compound, symmetry, case, functional, remark, result
Ga3PAsSb, P3m1, "(11-20) surface, 8.1 Å film", LDA, -, ionisation energy 5.08 eV
Ba3ZrTiSnO9, Amm2, -, rigid-ion Morse (force field), -, K0 165 GPa
GeSi2O6, C2, -, rigid-ion Morse (force field), -, volume 13.7 A^3/atom
InGaSbBi, R3m, -, PBEsol, -, computed Eg 0.00 eV
H4MgCdO4, C2/m, -, r2SCAN+D3(BJ), doubtful: it includes the strain energy of another functional's geometry, enthalpy of formation -1.54 eV/atom
LiCuO (lithium copper oxide), I4/mmm, "(110) surface, d_slab = 12.0 Å", PBE, -, ionisation energy 3.94 eV
HfZrO4, Pmmn, "(010) surface, 5.4 Å film", HSE06@PBE, -, "computed direct gap Eg,dir 4.410 eV"
CuPt-ordered InAlP2, -, "point defect Ge(P) (next to 1 Al and 3 In), biaxially strained by -2.4% in the (0001) plane ({111} in cubic notation), 25% replaced by germanium", PBE, doubtful, net μ_spin per cell 0.306 μ_B; largest atomic spin magnetic moment 0.184 μ_B
In4P3N, P-43m, "neutral point defect V(P), 32-atom supercell, referenced to the pure elements", PBE, -, formation energy E_f 1.75 eV
WMoSSe3, P3m1, "point defect Sb(Se) (site 2 of 3), 1/12 substitution", optB88-vdW, doubtful: it includes the strain energy of another functional's geometry, substitution energy E_sub 2.27 eV
InAl2P2As, Imm2, "(100) surface, d_slab = 8.0 Å", HSE06@PBE, -, ionisation energy 5.86 eV
RbInS2, I-42d, "(110) surface, 5.2 Å film", PBEsol, -, computed Eg 2.70 eV